Computed values

crystal & space group & method & D(E) averaged from about 0.4 eV below to about 0.4 eV above E$_F$ [states/eV per atom] & mixing enthalpy with respect to C2/m LiSe$_8$ and C2/m LiS$_8$ [meV/atom] \\
\hline
LiSe$_3$S$_5$ & P1 & DFT (LDA) & 0.244 & 25.89 \\